| formula | space group | system | theory | result |
|---|---|---|---|---|
| orthorhombic Li1 Mg1 Na1 O4 | Imma | - | r2SCANh, of the electrons alone, at long wavelengths | birefringence δ 0.083; refractive index (RI) 1.573 |
| monoclinic Ag2 Cs1 Ga1 Rb2 S3 Se1 | P2$_1$/c | - | DFT (r2SCAN) | K$_0$ 18 GPa |
| Ag3Ge5As6 | I-43m | - | DFT (r2SCAN) | formation energy from the elements -0.03 eV/atom |
| W2RhPt3 | Pmn21 | - | DFT (r2SCAN) | modulus of rigidity 117 GPa; modulus of elasticity 312 GPa |
| hexagonal N1 S1 Sc2 | P6$_3$/mmc | spin-orbit: if heavy | phonons alone in r2SCAN, at 300 K | phonon-limited electrical resistivity at 300 K 26.87 μΩ·cm; electronic mean free path ℓ at T = 300 K from r²SCAN, with any spin–orbit coupling correction included 5.9 nm |
| MgCoCrS4 | Imma | (211) surface | DFT (r2SCAN) | E$_{surf}$ 0.83 J/m^2 |
| rhombohedral CuCmO$_2$ | R$\bar{3}$m | - | r2SCAN+U | highest magnetic moment on any atom 6.40 μ_B; saturation magnetization 0.00 T; ferromagnetic stabilization energy relative to the lowest competing magnetic order -23 meV per magnetic atom |
| VFe3 | Fm-3m | - | phonons alone in PBEsol, with the spins held in order, at 300 K | phonon-limited electrical resistivity at 300 K 17.45 μΩ·cm; electron mean free path due to electron-phonon scattering at 300 K 9.3 nm |
| BiSbTe2Se | R3m | - | r2SCAN+rVV10 | net magnetization 0.00 μB/atom |
| rhombohedral N5 O2 Sc7 | R$\bar{3}$m | - | DFT (r2SCAN) | minimum plasma frequency over polarization directions 2.70 eV; intermediate-to-maximum principal plasma frequency ratio 1; solar absorptance of a flat surface 47 %; luminous transmittance in daylight (10 nm film) 93 %; plasmonic FOM (−Re ε/Im ε) at 633 nm 0.73; reflectivity at 633 nm 34 % |
| orthorhombic B2 C4 Ca1 | Ama2 | - | DFT (r2SCAN) | net magnetization 0.00 μB/atom |
| tetragonal Ba1 Na2 O1 | I4/mmm | - | DFT (r2SCAN) | volume 29.0 Å³/atom |
| monoclinic K1 Na8 O3 S9 V3 | P2$_1$ | - | DFT-PBEsol | K$_0$ 27 GPa |
| rhombohedral C1 Ca1 N2 | R$\bar{3}$m | - | r2SCANh | net magnetization 0.00 μB/atom |
| tetragonal Ge1 In1 Li1 O4 | P4$_1$22 | - | hybrid DFT (HSE06) | net magnetization 0.00 μB/atom |
| TiNb2Se | P4/nmm | spin-orbit: if heavy | DFT (r2SCAN) | α²F-weighted log-average phonon energy from r2SCAN, including any correction for SOC 17.0 meV; intrinsic London penetration depth from r²SCAN, with any correction for spin-orbit coupling 52 nm; ξ$_{clean}$ (r²SCAN, incl. spin-orbit coupling correction, if any) 121 nm; relative width of the superconducting gap distribution on the Fermi surface in r2SCAN, with any spin-orbit coupling correction 64 %; electron–phonon coupling constant times mean square phonon energy (r2SCAN, including any spin–orbit correction) 246 meV² |